Calculations on Au2TlPb3 (space group P-4m2) with DFT-r2SCAN yield a ρ of 12.07 g/cc, a formation energy with respect to competing phases of 37 meV per atom, an E$_{coh}$ of 2.95 eV/atom and a DOS at E$_{F}$ of 0.47 per eV per atom.
With DFT-r2SCAN, we obtain for InGa$_{2}$Se$_{3}$ (space group Cm) a ρ of 4.96 g/cc, a formation energy with respect to competing phases of 13 meV per atom and an E$_{coh}$ of 3.29 eV/atom.
With rev-vdW-DF2, we obtain for LiHgO (space group C2/m) a ρ of 6.78 g/cc and a formation energy with respect to competing phases of 143 meV per atom.
With r²SCAN+rVV10, we obtain for Th$_{2}$Se$_{4}$SCl (space group Pmm2) a ρ of 6.45 g/cc, a formation energy with respect to competing phases of 131 meV per atom, an E$_{coh}$ of 5.19 eV/atom and a DOS at E$_{F}$ of 0.08 per eV per atom.